Computed values

formula & system & functional & remark & maximum possible log10 k∞ at 200 °C, k∞ in s⁻¹ & maximum possible log10 k∞ at 300 °C, k∞ in s⁻¹ & maximum possible log10 k∞ at 400 °C, k∞ in s⁻¹ \\
\hline
gas-phase reaction AuCl(N2) → AuCl + N2 & - & a collision-limit estimate on r2SCAN-D4//PBE0-D3(BJ) & not checked against measurements & 2.2 & 4.8 & 6.6 \\
gas-phase reaction Zr(nPr)4 → Zr(nPr)3 + nPr & - & a collision-limit estimate on CCSD(T)//PBE0-D3(BJ) & not checked against measurements & -12.9 & -7.1 & -3.0 \\
gas-phase reaction WCl3(OH)3 → WCl3(OH)2 + OH & - & a collision-limit estimate on ωB97M(2)//PBE0-D3(BJ) & not checked against measurements & -14.3 & -8.6 & -4.6 \\
the gas-phase reaction Pt(CO)3(NMe3) → Pt(CO)2(NMe3) + CO & - & a collision-limit estimate on PBE0-D3(BJ) & not checked against measurements & 9.9 & 11.4 & 12.5 \\
gas-phase reaction AsH2(SiMe3) → AsH2 + SiMe3 & - & a collision-limit estimate on r2SCAN-D4//PBE0-D3(BJ) & not checked against measurements & -12.0 & -6.8 & -3.2 \\
gas-phase reaction SnH3(hmds) → SnH3 + hmds & hmds: bis(trimethylsilyl)amido & a collision-limit estimate on r2SCAN-D4//PBE0-D3(BJ) & not checked against measurements & -14.1 & -8.3 & -4.2 \\
the gas-phase reaction ZnMe(CH2SiMe3) → ZnMe + CH2SiMe3 & - & a collision-limit estimate on r2SCAN-D4//PBE0-D3(BJ) & not checked against measurements & -13.2 & -7.6 & -3.6 \\
gas-phase reaction AsMe2(nPr) → AsMe2 + nPr & - & a collision-limit estimate on CCSD(T)//PBE0-D3(BJ) & not checked against measurements & -9.5 & -4.4 & -0.8 \\